DFT results

[LAK on r2SCAN geometries] amorphous InGaZnO4 (cooled at 3 K/ps), O atom (bonded to 1 In, 2 Ga and 1 Zn; 2.62 Å from the defect) at interstitial H (charge -1; as H on metal; nearest metals Ga at 1.6 Å, Zn at 1.8 Å, Zn at 2.5 Å, Ga at 2.6 Å and Zn at 2.7 Å) (remark: such values missed their lab check; a learned potential made the glass; usually not the lowest form at this charge): C_Q (e²qQ/h) of ¹⁷O = 1.95 MHz